Calculated properties

orthorhombic ruthenium diboride, n-type conduction / r²SCAN + spin-orbit coupling (remark: The undoped crystal's own electrons and holes change the coefficient by 10 μV/K or more up to 10²¹ per cm³ at 300 K, up to 10²¹ at 600 K and up to 10²¹ at 900 K, and the second set's often at heavier doping and lower temperature too. Those values hang on the overlap, and on giving electrons and holes the same relaxation time. r2SCAN can close a real gap. HSE06 gives these bands no gap) / highest power factor over relaxation time (300 K) 0.077 ×10¹⁰ W/(m K² s) / highest power factor over relaxation time (600 K) 0.34 ×10¹⁰ W/(m K² s) / highest power factor over relaxation time (900 K) 0.88 ×10¹⁰ W/(m K² s)
wurtzite BeO in P63mc / r²SCAN / Frohlich coupling (hole) 3.1 / Frohlich coupling (electron) 1.6
hexagonal CaAuAs in P6_3/mmc, T/K = 300 / r²SCAN (remark: metallic, and in good metals electrons carry most of the heat; the lattice part leaves out scattering by electrons, so may be too high) / lattice thermal conductivity within one 100 nm grain (a) 1.5 W/(m K) / lattice thermal conductivity within one 100 nm grain (b) 1.5 W/(m K) / lattice thermal conductivity within one 100 nm grain (c) 0.81 W/(m K)
Zn2NCl in Pna21 / r²SCAN / largest Pockels coefficient 11.1 pm/V / largest n3r 96.2 pm/V / largest n3r over the permittivity along the field 3.23 pm/V
AgHfF5 in Immm, electrons / r²SCAN + spin-orbit coupling / Seebeck coefficient at 600 K (doping 1e+18 per cm³) -527 μV/K / Seebeck coefficient at 600 K (doping 1e+19 per cm³) -331 μV/K / Seebeck coefficient at 600 K (doping 1e+20 per cm³) -150 μV/K
monoclinic Mg(ClO3)2·2H2O in P2_1/c / r²SCAN+rVV10 / vibrational free energy (50 K) 142 meV/atom / vibrational free energy (100 K) 140 meV/atom / vibrational free energy (200 K) 132 meV/atom / vibrational free energy (298 K) 117 meV/atom / vibrational free energy (600 K) 45 meV/atom / vibrational free energy (1000 K) -98 meV/atom
hexagonal TlGe3TaO9 in P-6c2 / r²SCAN / mean phonon frequency (Tl) 35 cm-1 / mean phonon frequency (Ge) 303 cm-1 / mean phonon frequency (Ta) 177 cm-1 / mean phonon frequency (O) 467 cm-1
monoclinic CsMnGa2(PO4)3·2H2O in C2/c / r²SCAN+U / isochoric specific heat at 298 K 0.596 J/(g K)
AuAsSe in Cm / r²SCAN+rVV10 / highest phonon frequency 252 cm-1 / mean phonon frequency 138 cm-1 / Debye temperature of the mean phonon frequency 265 K / widest phonon gap 20 cm-1 / zero point energy 25.7 meV/atom / isochoric specific heat at 298 K 0.204 J/(g K)
hexagonal Ho2OSeF2 in P6_3/m / r²SCAN / mean phonon frequency (Ho) 131 cm-1 / mean phonon frequency (O) 443 cm-1 / mean phonon frequency (Se) 152 cm-1 / mean phonon frequency (F) 298 cm-1
monoclinic calcium metavanadate in C2/m / r²SCAN / static permittivity 18.5; vs measured: static permittivity 10.2 (monoclinic, ceramic, microwave frequency, 95.5% dense)
corundum-type In2O3 in R-3c / r²SCAN / rms displacement along one axis at 298 K (In) 0.065 Å / rms displacement along one axis at 298 K (O) 0.076 Å
tetragonal Ba2Ca2P2S in I4/mmm, n-type conduction / HSE06 + spin-orbit coupling / Seebeck coefficient at 900 K (doping 1e+18 per cm³) -534 μV/K / Seebeck coefficient at 900 K (doping 1e+19 per cm³) -345 μV/K / Seebeck coefficient at 900 K (doping 1e+20 per cm³) -165 μV/K
pyrochlore sodium antimonate / r²SCAN (remark: without LO-TO splitting) / top optical phonon 822 cm-1
tetragonal lithium zinc thiophosphate in I-4, T/K = 300 / r²SCAN / frequency below which heat is carried (50%) 43 cm-1 / frequency below which heat is carried (90%) 72 cm-1
orthorhombic Sr3Al2Ge2 in Immm / r²SCAN / phonon-limited resistivity at 300 K 65.0 μΩ cm